First-principles data

formula	space group	theory	result
Sr₂Ni₄ZnAs₃	P-4m2	DFT-r2SCAN	width of hyperbolic range 0.00 eV; mean interband ε2 from 800 to 2500 nm 23
LiEuGe₂	Pnma	DFT-r2SCAN	shear modulus 38.5 GPa; Young's modulus 90.6 GPa; Poisson ratio 0.18; density 5.87 g/cm³; hydrostatic bulk modulus 45.3 GPa; universal anisotropy index 0.45